First-principles data

compound, symmetry, system, functional, remark, result, experiment
SrCaCuO2F2, Cmcm, -, SevenNet-0 (machine-learned potential), -, cell volume per atom 13.9 Å^3/atom, -
LaTaN2O, P21/c, -, MVS, -, calculated band gap 1.94 eV, "LaTaN2O (perovskite): optical gap 2.0 eV (powder, from absorption onset wavelength, diffuse reflectance)"
PdAgCuSe4, "Imma, orthorhombic", -, DFT (PBEsol), -, calculated band gap 0.00 eV, -
MgTiRh4Zn2, I-4m2, -, DFT (PBEsol), -, bulk modulus K 188 GPa, -
Zn3PdGa2Al3, P-62m, -, PET-MAD-S 1.6 (machine-learned potential), doubtful: the cell is unstable against strain in DFT, elastic tensor component C11 106.2 GPa; elastic tensor component C12 107.1 GPa; elastic tensor component C13 70.35 GPa; elastic tensor component C33 84.82 GPa; elastic tensor component C44 -11.45 GPa, -
6H-ZnS, -, ε_biax = +1% in the (10-10) plane, PET-OMat-S (machine-learned potential), -, E_strain 1.626 meV atom⁻¹; mean in-plane stress σ_∥ (positive = tensile) 1.287 GPa, -
CaAg2GeS3Se, "P2_1, monoclinic", -, r2SCAN meta-GGA, -, heat of formation -0.83 eV per atom, -
Hf3Ga5, "Pmmm, orthorhombic", -, SCAN, -, DOS near E_F (about ±0.2 eV) 0.445 states/eV per atom, -